First-principles data

According to RPBE on rescaled r2SCAN geometries, S in an interstitial position (Sᵢ) in dinickel silicide (Ni₂Si) (Pnma) (another low site, S next to 5 Ni and 2 Si, 1.54 Å from the nearest ideal Si site) (remark: not checked against measurements; the small cell strains the interstitial, raising its energy) has an energy above the r2SCAN ground-state configuration (S coordinated by 4 Ni and 2 Si, ZPE not included) of 0.11 eV.
At the r2SCAN level, F in an interstitial position (Fᵢ) in dimolybdenum carbide (Mo₂C) (Pbcn) (another low site, F next to 6 Mo and 5 C, 1.87 Å from the nearest ideal Mo site) (remark: not checked against measurements) shows an energy above the r2SCAN ground-state configuration (F coordinated by 3 Mo and 1 C, ZPE not included) of 0.12 eV.
According to RPBE on rescaled r2SCAN geometries, He in an interstitial position (Heᵢ) in titanium (Ti) (P6₃/mmc) (another low site, He next to 4 Ti, 1.65 Å from the nearest ideal Ti site) (remark: not checked against measurements) has a ZPE-uncorrected site energy measured from the r2SCAN-preferred helium site (3-fold coordinated by titanium) of 0.19 eV.
According to RPBE, F in an interstitial position (Fᵢ) in cobalt (Co) (P6₃/mmc) (ferromagnetic, another low site, F next to 4 Co, 1.49 Å from the nearest ideal Co site) (remark: not checked against measurements) has a site energy relative to the RPBE ground-state site (F with 6 Co neighbours), no zero-point correction of 0.09 eV.
At the r2SCAN level, He in an interstitial position (Heᵢ) in nickel monoaluminide (NiAl) (Pm3̄m) (another low site, He next to 2 Ni and 4 Al, 1.43 Å from the nearest ideal Ni site) (remark: not checked against measurements) shows an energy above the r2SCAN ground-state configuration (He coordinated by 1 Ni and 1 Al, ZPE not included) of 0.02 eV.
According to r2SCAN, Br in an interstitial position (Brᵢ) in dititanium nitride (Ti₂N) (P4₂/mnm) (another low site, Br takes a site of N and pushes that atom out, Br next to 6 Ti, host N displaced off the lattice sites, 0.04 Å from the nearest ideal N site) (remark: not checked against measurements) has an energy above the r2SCAN ground-state configuration (Br coordinated by 8 Ti and 4 N, ZPE not included) of 0.01 eV.
According to r2SCAN+rVV10 on rescaled r2SCAN geometries, He in an interstitial position (Heᵢ) in vanadium disilicide (VSi₂) (P6₂22) (another low site, He next to 2 V and 2 Si, 1.50 Å from the nearest ideal Si site) (remark: not checked against measurements) has an energy above the r2SCAN ground-state configuration (He coordinated by 1 V and 2 Si, ZPE not included) of 0.06 eV.
According to RPBE on rescaled r2SCAN geometries, C in an interstitial position (Cᵢ) in platinum dialuminide (PtAl₂) (Fm3̄m) (another low site, C takes a site of Pt and pushes that atom out, C next to 6 Al, host Pt displaced off the lattice sites, 0.60 Å from the nearest ideal Pt site) (remark: not checked against measurements; the lowest interstitial has a host atom off its site, which may take a high barrier to reach) has an energy relative to r2SCAN's most stable site (C next to 5 Al, host Pt displaced off the lattice sites), without zero-point energy of 0.01 eV.
According to r2SCAN+rVV10 on rescaled r2SCAN geometries, interstitial S in Mo3Si (Pm-3n) (another low site, S next to 1 Si and 4 Mo, 1.33 Å from the nearest ideal Si site) (remark: not checked against measurements) has a relative energy above the r2SCAN lowest-energy site, where S has 1 Si and 4 Mo nearest neighbors and host Si atoms are relaxed off their lattice sites, no ZPE of 0.05 eV.
According to r2SCAN, interstitial F in Nb2N (P-31m) (another low site, F next to 6 Nb and 8 N, 2.18 Å from the nearest ideal Nb site) (remark: not checked against measurements) has an energy above the r2SCAN ground-state configuration (F coordinated by 4 Nb and 3 N, ZPE not included) of 0.31 eV.